At the r²SCAN+SOC level, Cs3MoF8 in I-42m shows a spin magnetisation of 0.05 T.

According to r²SCAN+SOC, Zr2Fe3Ge in P63/mmc has a spin magnetisation of 0.59 T.

At the r²SCAN+SOC level, MnCu3Zn12 in P4/mmm shows a spin magnetisation of 0.17 T.

At the r²SCAN+SOC level, MgFeGa in P4/nmm shows a spin magnetisation of 0.53 T.